## trigonal Te, (0001) surface plane, slab thickness = 6.0 Å
rSCAN results
electron affinity: 5.37 eV
lab value: Te (P3121): electron affinity 4.6 eV

## GaSb, (110) surface plane, slab thickness = 11.0 Å
GGA-PBEsol results
electron affinity: 4.00 eV
lab value: electron affinity 4.06 eV (single crystal, (110) face, photoelectric threshold minus gap)

## Ga2Al2GeO8 [C2/m], (001) surface, 15.2 Å film
WC results
electron affinity: 5.40 eV

## InSb, thin (110)-oriented layer, thickness ≈ 9 Å
HSE06@PBE results
electron affinity: 3.56 eV